Simulation summary

ScOBr in Pmmn
functional: the Bethe-Salpeter equation (on r2SCAN's bands)
BSE binding energy of the lowest singlet exciton: 0.730 eV
E(first bright exciton) − E(S_1): 4 meV
total oscillator strength of the lowest bright exciton: 2.45 per nm³
E(S_1) − E(T_1): 95.1 meV

trigonal ThCl2 in P-3m1
functional: DFT-PBEsol
square-wire resistivity ρ (w = 8 nm, T = 300 K): 26.5 μΩ-cm

cubic perovskite RbCaF3
functional: G₀W₀@r2SCAN, before the exciton
theoretical QP gap E_g (G₀W₀, no e–h interaction): 11.12 eV

cubic In2HfCl6 in Fm-3m, temperature: 600, doping: 21
functional: scattering in proportion to the density of states in r2SCAN
Seebeck coefficient at 600 K and an electron concentration of 10²¹ cm⁻³ with a scattering rate proportional to the density of states: -172 μV/K
Seebeck coefficient at 600 K and a hole concentration of 10²¹ cm⁻³ with a scattering rate proportional to the density of states: 49 μV/K